Task: estimate the DFT-HSE06 result for the point defect v_P^0 in Fe3 Mg2 P1 (R-3m) (calculated in a cell of 24 atoms) (remark: not the ground state; doubtful: the run may have ended in a false, metastable or unconverged electronic or spin state).
Answer: N(E) within ~0.4 eV of EF 0.398 states/eV per atom and spin polarisation near the Fermi level -30.98 %

Task: estimate the DFT-PBEsol result for Mo1 Nb1 W2 (Fm-3m).
Answer: N(E) within ~0.4 eV of EF 0.434 states/eV per atom, GH 112.4 GPa, Young's modulus E in the Hill approximation 296.8 GPa, elastic modulus C11 459.0 GPa, elastic modulus C12 183.4 GPa and elastic modulus C44 98.05 GPa

Task: estimate the DFT-HSE06 result for Bi substituting for Ge in Zr4AuGe (P4/mcc) (1 in 4).
Answer: N(E) within ~0.4 eV of EF 0.642 states/eV per atom

Task: estimate the DFT-PBEsol result for the point defect Sr_La in B1 Ir2 La1 Zn2 (P4/mmm) (1-in-4 replacement).
Answer: N(E) within ~0.4 eV of EF 0.304 states/eV per atom